Computed values

scalar-relativistic Hartree-Fock gives the boron–chlorine neutral-atom pair in isolation (most stable electronic state found, E = 0 for the dissociated atoms) (remark: not checked against measurements) an interaction energy at a separation of 0.07 Å of 10975.7 eV, an interaction energy at a separation of 0.1 Å of 6514.4 eV, an interaction energy at a separation of 0.125 Å of 4590.3 eV, an interaction energy at a separation of 0.15 Å of 3407.7 eV, an interaction energy at a separation of 0.2 Å of 2081.9 eV and an interaction energy at a separation of 0.25 Å of 1367.4 eV.
r2SCAN+rVV10 predicts that the reaction Hf-N + HF → Hf-F + H-N of one molecule with one Hf-N bond in Hf2Si2O5N2 in the amorphous state (at one 2.33 Å bond picked for a low transition state, with the attacked Hf bonded to 3 N and 2 O, and the leaving N to 2 Si and 2 Hf at angles of 85°, 87° and 141° to the bond) (remark: this method missed its lab check on reaction energies; a learned potential made the glass; other bonds change too; the search is unsure in glasses with a metal; the molecule falls apart with no barrier; the attacked bond doesn't fully break) has an energy of reaction from the separated gas molecule and glass, negative when energetically favored of -1.61 eV.
optB88-vdW//r2SCAN+rVV10 predicts that the reaction Si-H* + MoOCl4 → Si-(MoOCl4·H)* on H-passivated Si(100)-2×1 with each dimer atom bonded to one H (1.18 nm² of surface per supercell) (remark: r2SCAN+rVV10 missed its lab check on barriers) has an E_TS relative to the separated reactants of -0.15 eV.
PBE0-D3(BJ)/SMD//B3LYP-D4 gives the H2NCH2CH2NH2-assisted aqueous reaction SiF3-N(SiH3)2 + H2O (Si–N cleavage, silicon nitride cluster model) (with 3 extra explicit water molecules and 1 M etchant, via an associative route) (remark: this method missed its lab check; the change with temperature is unreliable; ωB97M-V's Si-N barriers are far below those from measured etch rates) a log₁₀(k_TST/s⁻¹) per bond (80 °C, [etchant] = 1 M) of 6.2.
r2SCAN+rVV10 predicts that a restructured bare (0001)-oriented beta-Si3N4 surface after exchanging 2.7 × 10¹⁴ N atoms/cm² for 3 Cl apiece (periodic surface cell, 1.50 nm² in area) (remark: a rebuilt layer, which a real surface needn't reach) has a broken backbonds per supercell of 3.
LAK on r2SCAN geometries gives an O atom (bonded to 3 Ga; 2.12 Å from the defect) at interstitial H (charge +1; as a hydroxyl; nearest metals Ga at 2.4 Å, In at 2.5 Å, Ga at 2.5 Å, Zn at 2.6 Å and Ga at 2.9 Å) in non-crystalline In–Ga–Zn oxide with [In]:[Ga]:[Zn] = 2:2:1 (remark: such values missed their lab check; a learned potential made the glass) a ¹⁷O quadrupole coupling C_Q (eQV_zz/h) of 5.19 MHz.
HSE06 on r2SCAN+rVV10 geometries predicts that anatase TiO2 with 2 Sc for Ti and 2 Ta for Ti in 8 formula units (lowest arrangement found, stress-free) (remark: the same calculation in r2SCAN+rVV10 missed its lab check; these methods wrongly put other TiO2 phases below rutile) has a total-energy difference (this phase minus rutile) of -81.3 meV per formula unit.
CCSD(T)//ωB97X-D3(BJ) predicts that gaseous BH(NMe2) (name: (dimethylamido)hydridoboron) (remark: not checked against measurements; the ion is at best metastable) has an adiabatic EA of -0.04 eV and an anion VDE of 0.17 eV.
r2SCAN+rVV10 gives a pristine In–O bond near the a-Al2O3/bixbyite In2O3(001) interface (0.6 Å into the bixbyite In2O3 from interface 2, total charge 0, reaction: In-O + H2 → In-H + H-O) (remark: one path at one site in one model; not checked against measurements) a formation energy of the initial state from the neutral site and gas-phase H2 of 0.43 eV and an apparent activation energy relative to the separated neutral site and gas-phase H2 of 1.80 eV.
DFT-r2SCAN gives V_O with added F near the a-SiO2/a-InGaZnO4 interface (6.3 Å into the a-InGaZnO4 from interface 2) (remark: one site in one model; an unsure charge correction; a lower structure may be missing; not checked against measurements) a binding energy (positive if bound) relative to interstitial F 5.1 Å into the amorphous InGaZnO4, Fermi level at the VBM of amorphous InGaZnO4 of 0.51 eV, a binding energy (positive if bound) relative to interstitial F 5.1 Å into the amorphous InGaZnO4, Fermi level at mid-gap of amorphous InGaZnO4 of 1.54 eV and an E_bind (> 0 if bound) relative to interstitial F 5.1 Å into amorphous InGaZnO4, E_F at CBM (a-InGaZnO4) of 1.54 eV.
DD-PBE0 on HSE06 geometries predicts that a nitrogen–gallium divacancy in gallium nitride (charge +3, spin 3/2, about Cs symmetry, nucleus: Ga with 4 N at 1.93 to 1.95 Å, 1.93 Å from the atom with the most spin, mean of 2 alike) (remark: a state with opposed spins is lower; the ground state is unsure) has an e²qQ/h for ⁶⁹Ga of -9.43 MHz and an atomic spin population (Voronoi partitioning) of -0.003 electrons.
DFT-HSE06 predicts that ZrO2:Sr (Pca2₁, 6.25% cation-site substitution, 3.12% of O sites vacant for charge balance) (no applied stress, random alloy modelled by one Zr30Sr2O62 SQS, single-domain, axis convention: 1 the longest axis, 3 parallel to P on the fluorite-referenced branch) (remark: not checked against measurements) has a piezoelectric charge coefficient (d33) of -1.6 pm/V, a piezoelectric charge coefficient (d31) of -2.5 pm/V, a piezoelectric charge coefficient (d32) of -4.5 pm/V, a piezoelectric charge coefficient (d15) of -8.4 pm/V, a piezoelectric charge coefficient (d24) of 5.5 pm/V and a piezoelectric strain coefficient d33,f of a laterally clamped film, along c of -3.69 pm/V.
optB86b-vdW on r2SCAN geometries gives Al migration by the vacancy mechanism in MoC (P-6m2) (on Mo's site, paired with a vacancy of Mo) (remark: the same calculation in r2SCAN missed its lab check) an E_a for diffusion at constant c_v of 2.25 eV.
DFT-r2SCAN predicts that a-InGaZnO (In:Ga:Zn = 1:1:4) with one O atom replaced by N (remark: a learned potential made the glass; not checked against measurements, and a related check on crystals missed; a single hole may be bound too weakly) has a standard deviation of the ε(+1/0) transition level across defect sites of 0.34 eV, a standard deviation of the ε(0/-1) transition level across defect sites of 0.29 eV, a standard deviation across defect sites of the +1/0 thermodynamic transition level measured from the valence band edge of 0.31 eV and a standard deviation across defect sites of the 0/-1 thermodynamic transition level measured from the valence band edge of 0.31 eV.
B2GP-PLYP-D3(BJ)//ωB97X-D3(BJ) predicts that the gas-phase dissociation SiMe2(OSiH3) → SiMe(OSiH3) + CH3 (remark: not checked against measurements) has a bond dissociation energy at 0 K of 2.30 eV.
optB88-vdW//rev-vdW-DF2 predicts that the reaction Ru(MeCp)2(g) + 24 O3(g) → Ru(s) + 12 CO2(g) + 7 H2(g) + 24 O2(g) (remark: this method missed its lab check, putting depositions too far uphill) has an electronic energy change of the reaction, ΔE of -80.39 eV, a ΔG at 200 °C with each gas at 1 bar of -92.88 eV, a ΔG at 300 °C with each gas at 1 bar of -95.32 eV and a ΔG at 400 °C with each gas at 1 bar of -97.73 eV.
ωB97M-V//PBE0-D3(BJ) gives the gas-phase reaction BH2(NHMe) → BH + MeNH2 (remark: not checked against measurements; the saddle lies below the separated products; the program warned about an electronic state) a one-step enthalpic barrier at 298 K of 444.1 kJ/mol, a ΔG‡ (298 K, 1 bar), one step of 443 kJ/mol, a ΔG‡ (500 K, 1 bar), one step of 443 kJ/mol and a ΔG‡ (700 K, 1 bar), one step of 442 kJ/mol.
ωB97M-V//r2SCAN+rVV10 predicts that the reaction HfCl4 → HfCl3* + Cl* at a full inhibitor layer of ethanethiol (bound by EtSH + OH* → C2H5S* + H2O; 3.3 per nm²) on amorphous HfO2 with 6.7 OH/nm² (1.19 nm² of surface per supercell) (remark: not checked against measurements; one patch of a glass that a learned potential made; the top may be a constrained point on the way into the layer) has an E_TS relative to the separated reactants of -0.47 eV and an inhibitor-induced shift in transition-state energy (inhibited minus uninhibited surface, each at its best site) of 2.08 eV.
transition-state theory on optB88-vdW//r2SCAN+rVV10 gives the reaction HfCl4 → HfCl3* + Cl* at a full inhibitor layer of ethanol (bound by EtOH → C2H5O* + ½ H2; 4.7 per nm²), less one molecule per cell, on bare Cu(111) (1.48 nm² cell, gas at 10 Pa) (remark: not checked against measurements; includes a rearrangement of the surface; the inhibitors move aside, over an unknown barrier; the product can fall back, so it assumes a further step that takes 1 s; with estimated vibrations) a common logarithm of the net per-site reaction rate in s⁻¹ at 150 °C, competition from other reactions ignored of -3.9, a common logarithm of the net per-site reaction rate in s⁻¹ at 250 °C, competition from other reactions ignored of -3.0 and a common logarithm of the net per-site reaction rate in s⁻¹ at 350 °C, competition from other reactions ignored of -2.4.
ωB97M-V//ωB97X-D3(BJ) gives gaseous ReCl4 (name: rhenium tetrachloride) a cation energy change on optimisation from the neutral molecule's geometry of -0.61 eV and an energy change on structural relaxation of the anion after vertical electron attachment of -1.23 eV.
DFT (LDA) predicts that wurtzite AlN with Zn on 8.33% of the cation sites and Zr on 8.33% of the cation sites ((0001) film at 0% biaxial strain, one quasi-random Al40Zn4Zr4N48 cell) (remark: not checked against measurements) has a static dielectric constant perpendicular to c at fixed strain of 9.18 and a c-axis static dielectric constant, strain-clamped of 12.23.
DFT-HSE06 predicts that hydrogen interstitial near the interface between monoclinic ZrO2(001) and amorphous SiO2 (z = 0.9 Å into a-SiO2 (z = 0 at interface 1), nearest bonded atoms 1 O at q = +1 and 1 Si at q = -1) (remark: one site in one model; one charge is only metastable; the H stays a proton, with its electrons on the stack's own atoms; its depth differs with its charge; this method missed its lab check; includes rebonding) has an ε_opt(0→+1) above the m-ZrO2 VBM of 3.75 eV, an E(q = +1, geometry of q = 0) − E(q = +1, relaxed geometry) of 1.70 eV and a ΔQ (+1/0) of 13.8 amu^½ Å.
transition-state theory on optB88-vdW//r2SCAN+rVV10 predicts that the reaction O-H* + Si2H6 → O-SiH3* + SiH4 on amorphous Al2O3 with 7.2 OH/nm² (10 Pa gas pressure, 1.11 nm² cell) (remark: r2SCAN+rVV10 missed its lab check on sticking probabilities; includes a surface proton's move; one patch of a glass that a learned potential made; other bonds change too; the slab has a lower form) has a common logarithm of the net per-site reaction rate in s⁻¹ at 150 °C, competition from other reactions ignored of -4.5, a common logarithm of the net per-site reaction rate in s⁻¹ at 250 °C, competition from other reactions ignored of -3.6, a common logarithm of the net per-site reaction rate in s⁻¹ at 350 °C, competition from other reactions ignored of -3.1 and a common logarithm of the net per-site reaction rate in s⁻¹ at 450 °C, competition from other reactions ignored of -2.6.
r2SCAN on r2SCAN+rVV10 geometries predicts that a Cl atom (bonded to 3 Ir of the surface) of the adsorbed product of the step BCl3 → BCl2* + Cl* on bare Ir(111) (coverage 0.98 per nm²) (remark: the product may have lower forms) has an initial-state Bader charge of Cl (no core hole) of -0.35 e, a Cl Bader charge (core-hole state, incl. hole charge) of 0.02 e and a change in adsorbate Bader electron population from the ground state to the core-hole state (overestimates electron transfer) of 0.67.